extra O atom at an interstitial site near the amorphous ZrO₂/amorphous Al₂O₃ interface, inside the amorphous Al₂O₃ film, 0.9 Å off interface 1, +2 state bonded to 2 aluminum and 1 zirconium, -2 state bonded to 3 aluminum | r2SCAN (remark: one site in one model; the defect moves or rebonds away from this site; the same calculation in HSE06 missed its lab check) | (+2/0) charge transition level above the a-ZrO₂ VBM 0.46 eV
O vacancy with added N near the amorphous ZrO₂/amorphous SiO₂ interface, a-ZrO₂ side of interface 1, d = 0.3 Å | TASK (remark: one site in one model; a metastable level in HSE06; the same calculation in HSE06 missed its lab check) | (+1/0) charge transition level above the a-ZrO₂ VBM 1.03 eV | (0/-1) charge transition level above the a-ZrO₂ VBM 1.02 eV